Computed values

Within DFT-r2SCAN, Zr$_3$NiC (space group Cmcm) is found to have a modulus of rigidity (G) of 76 GPa and a Young modulus of 194 GPa.